{"formula": "dipolar dissociation (DD) channel e⁻ + WO2(OH) → O⁻ + [WO(OH)]⁺ + e⁻ (gas phase)", "xc": "r²SCAN-D4//ωB97X-D3(BJ)", "remark": "not checked against measurements", "Eth (thermochemical, 0 K) [eV]": 13.95}
{"formula": "amorphous In-Zn oxide (In:Zn = 1:5)", "case": "O atom (bonded to 4 Zn at 1.96 to 2.08 Å), defect-free, quenched sample 2", "xc": "r2SCAN", "remark": "such values missed their lab check; a learned potential made the glass; the sign means little, as η is near 1", "¹⁷O quadrupole coupling constant (C_Q) [MHz]": 2.15, "electric field gradient asymmetry parameter": 0.97}
{"formula": "a-In–Ga–Zn–O with cation ratio In:Ga:Zn = 2:2:1", "case": "H atom (of a hydroxyl; nearest O at 0.976 and 2.04 Å; its O has Zn at 2.00 Å (which has 4 O), In at 2.18 Å (6 O)) at interstitial H (charge +1; as a hydroxyl; nearest metals Zn at 2.4 Å, Zn at 2.4 Å, In at 2.7 Å, In at 3.4 Å and Ga at 3.5 Å)", "xc": "HSE06 on r²SCAN geometries", "remark": "such values missed their lab check, which had only other elements; a learned potential made the glass", "electric quadrupole coupling constant C_Q of the ²H nucleus [MHz]": 0.266, "electric field gradient asymmetry parameter": 0.07}
{"formula": "a-InGaZnO4 with an OH site density of 6.9 sites/nm²", "case": "reaction Hf(NMe2)4 → Hf(NMe2)3* + NMe2* (Hf(NMe2)4 = tetrakis(dimethylamido)hafnium), supercell area of 1.16 nm²", "xc": "optB88-vdW//r²SCAN+rVV10", "remark": "r2SCAN+rVV10 missed its lab check on barriers; a lower, reacted state exists; crowded by its periodic images; one patch of a glass that a learned potential made; the saddle may be that of another motion; the slab has a lower form", "reaction barrier from the adsorbed state [eV]": 0.90}